Formula  Symmetry  Case  Theory  Remark  E$_{form}$ [eV]
Mg2SnSiN4  I-4  neutral Mg-on-Sn antisite, 32-atom cell, from the pure elements  SCAN  doubtful: it includes the strain energy of another functional's geometry  1.8
TiSiO4  Cmmm  neutral Ti-on-Si antisite, 24-atom cell, from the pure elements  GGA-PBEsol  -  -0.8
ordered Cd$_{0.5}$Zn$_{0.5}$GeO$_{3}$  #146  neutral Cd on the Zn site (CdZn), 40-atom cell, chemical potentials of the pure elements  LDA  doubtful: it includes the strain energy of another functional's geometry  0.4
LaYO3  R32  neutral O vacancy (site 1 of 2), 40-atom cell, from the pure elements  GGA-PBEsol  -  6.6
silver subfluoride (Ag$_{2}$F)  -  neutral Ag interstitial (Ag$_{\mathrm{i}}$), 27-atom supercell, Ag-rich conditions  PET-OMat-S (machine-learned potential)  -  2.3
TiMoAl$_{6}$  #12  neutral vacancy on the Al sublattice (VAl) (next to 8 Al, 2 Mo and 2 Ti), 24-atom cell, chemical potentials of the pure elements  r²SCAN  -  1.9
Na$_{2}$HgO$_{2}$  #139  neutral Li interstitial (Li$_{\mathrm{i}}$), 25-atom cell, chemical potentials of the pure elements  GGA-PBE  -  -0.3
SnBr$_{2}$  #62  neutral vacancy on the Sn sublattice (VSn), 24-atom supercell, Br-rich conditions  rev-vdW-DF2  -  -0.3
ordered InTe$_{0.25}$Se$_{0.5}$S$_{0.25}$  #156  neutral S on the Te site (STe), 32-atom cell, chemical potentials of the pure elements  MACE-MPA-0 (machine-learned potential)  doubtful: it includes the strain energy of another functional's geometry  -0.7
Ti$_{3}$CN$_{2}$  #164  neutral C on the N site (CN), 24-atom cell, chemical potentials of the pure elements  GGA-PBE  -  1.6
CdZn$_{2}$S$_{2}$Se  #156  neutral vacancy on the Se sublattice (VSe), 24-atom cell, chemical potentials of the pure elements  PET-OMat-S (machine-learned potential)  -  3.4
ZrSiC$_{2}$  #26  neutral C on the Si site (CSi), 32-atom cell, chemical potentials of the pure elements  PET-OMat-S (machine-learned potential)  -  2.9
Na2NbSbO6  R3  neutral O vacancy (3-fold site), 40-atom cell, from the pure elements  MACE-MPA-0 (machine-learned potential)  -  3.7
TaWMoN$_{3}$  #156  neutral vacancy on the N sublattice (VN) (next to 3 Ta and 3 W), 24-atom cell, chemical potentials of the pure elements  GGA-PBE  -  1.9
HfTa$_{4}$C$_{5}$  #12  neutral O interstitial (O$_{\mathrm{i}}$), 30-atom cell, chemical potentials of the pure elements  GGA-PBEsol  -  1.8
HfZrO4  I41/a  neutral Hf vacancy, 24-atom cell, from the pure elements  LDA  doubtful: it includes the strain energy of another functional's geometry  17.8